Simulation summary

F at the Σ3 (112)[1-10] symmetric tilt grain boundary in bcc W, one solute atom per 0.74 nm² / r²SCAN (remark: not checked against measurements) / FS segregation energy with the solute staying at the site exposed by cleavage, substitutional site in bulk W as zero (negative = bound) -5.98 eV
F at the coincidence interface of W(001) with TiN(001), one solute atom per 0.80 nm², matched at 8:9 surface cells, rotated by 45°, TiN strained by -0.2% and -0.2% / r²SCAN (remark: not checked against measurements; an idealized interface, with no sites tried inside the TiN) / solute segregation energy to the free TiN fracture surface relative to a substitutional site in bulk W (negative if bound) -6.79 eV